Simulation summary

[HSE06] α-quartz SiO2 in P3221, No. 154, nearest-neighbor As_Si–Mg_Si pair: binding energy (positive if they attract) (As_Si(+1) + Mg_Si(-1) → As_Si–Mg_Si(0)) = 1.76 eV, binding energy (positive if they attract) (As_Si(+1) + Mg_Si(-2) → As_Si–Mg_Si(-1)) = 2.66 eV